Simulation summary

r2SCAN, intrinsic part, bands filled at 300 K run on BaPb2Bi2 in R-3m finished: spin Hall conductivity in r2SCAN = 42 ħ/e S/cm, spin Hall conductivity in r2SCAN with the spin along its own flow = 76 ħ/e S/cm
r2SCAN, intrinsic part, bands filled at 300 K run on Cu2Bi2Te in P-3m1 finished: spin Hall conductivity in r2SCAN = 131 ħ/e S/cm, spin Hall conductivity in r2SCAN with the spin along its own flow = 163 ħ/e S/cm
r2SCAN, intrinsic part, bands filled at 300 K run on YIrH3 in Pm-3m finished: spin Hall conductivity in r2SCAN = 195 ħ/e S/cm, spin Hall conductivity in r2SCAN with the spin along its own flow = 0 ħ/e S/cm
r2SCAN, intrinsic part, bands filled at 300 K run on thorium monotelluride in P-6m2 finished: spin Hall conductivity in r2SCAN = -54 ħ/e S/cm, spin Hall conductivity in r2SCAN with the spin along its own flow = 2 ħ/e S/cm
r2SCAN, intrinsic part, bands filled at 300 K run on BiThTe in P4/nmm finished: spin Hall conductivity in r2SCAN = 12 ħ/e S/cm, spin Hall conductivity in r2SCAN with the spin along its own flow = 103 ħ/e S/cm
r2SCAN, intrinsic part, bands filled at 300 K run on TlTaTe2 in P-6m2 finished: spin Hall conductivity in r2SCAN = 52 ħ/e S/cm, spin Hall conductivity in r2SCAN with the spin along its own flow = 376 ħ/e S/cm